First-principles data

crystal  symmetry  functional  calculated band gap [eV]
In<sub>2</sub>AlGaS<sub>6</sub>  R3, rhombohedral  GW (G0W0 from PBE)  1.8